DFT results

Calculations on Si on Hf's site next to interstitial Cu in monoclinic HfO2 (space group P21/c) (in its lowest form at each charge) with DD-r2SCAN (remark: the supercell may bias an open shell's anisotropy; not checked against measurements) yield a lowest principal value of the force dipole tensor at defect charge q = +2, Fermi level at the top of the valence band (positive when it dilates the crystal) of -15.0 eV, an intermediate principal value of the elastic dipole tensor (positive = expansive) for charge state +2, Fermi level at the VBM of 2.7 eV and a highest principal component of the elastic dipole tensor, P_max (charge state +2, Fermi level at the valence band maximum, positive for expansion of the host) of 9.0 eV.